* Ba2CuO3 [Immm]: r2SCAN longest O–X distance (X = first-shell neighbor) 2.058 angstrom
* VMoB3 [C2/m]: r2SCAN lattice parameter a 18.74 angstrom, lattice constant b 3.100 angstrom, c-axis length 6.063 angstrom, crystal density 6.763 g/cc, mean distance to the closest neighbouring atom 1.960 angstrom, β angle of the conventional unit cell 90.09 degrees
* ZnCdHg4S2Se4 [Cm], +3% biaxial strain in the (100) plane: r2SCAN lattice parameter a 7.101 angstrom, lattice constant b 13.14 angstrom, c-axis length 7.139 angstrom, crystal density 6.783 g/cc, mean distance to the closest neighbouring atom 2.537 angstrom, shortest S–neighbor distance in the first coordination shell 2.347 angstrom
* In3As2Sb [P31m]: r2SCAN crystal density 5.557 g/cc, mean distance to the closest neighbouring atom 2.675 angstrom, lattice parameter a 7.648 angstrom, c-axis length 7.268 angstrom, average of the 4 shortest interatomic distances from the In site 2.713 angstrom
* PbMgS2 [Pmmn]: PBEsol directional harmonic mean hole mass ⟨1/mh*⟩⁻¹ 0.390 mₑ
* KBaAs [F-43m]: SOGGA bulk modulus B 24 GPa
* Pd5Bi [Cmme], +1.5% uniaxial strain along [100]: r2SCAN density of electronic states g(E) within roughly 0.4 eV on either side of the Fermi level 0.690 states/eV per atom, E_strain 1.179 meV/atom, uniaxial stress (tension positive) 1.460 GPa
* GeClBr [C2/m], at 4 GPa: GLLB-SC electron effective mass 0.48 mₑ
* Ga3Sc5N7P [P3m1]: SevenNet-0 (machine-learned potential) elastic stiffness constant C44 34.68 GPa, VRH Poisson's ratio 0.364, longitudinal acoustic velocity (polycrystalline average) 6.756 km s⁻¹, vt (polycrystal) 3.122 km s⁻¹, Debye temperature ΘD from the average sound velocity 430.3 K
* copper chromium disulfide (CuCrS2) [P6_3/mmc]: MACE-MPA-0 (machine-learned potential) softest optical mode frequency at q = 0 (negative if unstable) 31.03 1/cm
* InAlPAs [Pmm2]: PBEsol softest optical mode frequency at q = 0 (negative if unstable) 76.16 1/cm
* C7H5P [Pc], +0.5% uniaxial strain along [010]: HSE06+BSE photon energy of the first optically allowed exciton resonance 2.822 eV
* Ta5WRu4 [P4/mmm]: r2SCAN+SOC density of electronic states g(E) within roughly 0.2 eV on either side of the Fermi level 0.936 states/eV per atom
* C10H8N2O2Te [P-1]: DD-RSH-CAM computed band gap 3.93 eV
* La6Bi3PS2 [C2/m]: PET-MAD-S 1.6 (machine-learned potential) bulk modulus B 54 GPa
* Ba4YSbS8 [Cmmm]: r2SCAN (remark: doubtful) directional harmonic mean hole mass ⟨1/mh*⟩⁻¹ 1.031 mₑ
* Al2Ga2S5Se [C2], +1.5% biaxial strain in the (001) plane, other dimensions held: PBEsol (remark: doubtful: two programs disagree under PBEsol) E_strain 5.382 meV/atom
* Sc6AlGaN8 [C2]: r2SCAN computed band gap 0.89 eV
* MoWB [P4/mbm]: BLYP density of electronic states g(E) within roughly 0.4 eV on either side of the Fermi level 0.631 states/eV per atom
* LaPdIn2Si [I4mm]: BLYP (remark: doubtful: it includes the strain energy of another functional's geometry) formation energy per atom -0.47 eV atom⁻¹
* Ga2Al4N5As [Cm]: r2SCAN average of the 4 shortest interatomic distances from the N site 1.949 angstrom
* Na2ScRuO6 [I4/mmm]: PET-OMat-S (machine-learned potential) volume 12.3 Å3/atom
* Ca3MgC4N8 [R-3m]: PET-MAD-S 1.6 (machine-learned potential) bulk modulus B 71 GPa
* AlB2-type MnB2 [P6/mmm], +3.38% shear strain between [1-100] and [0001]: SCAN computed band gap 0.00 eV; vs measured: unstrained MnB2 (P6/mmm): band gap = 0 eV (a metal, no gap)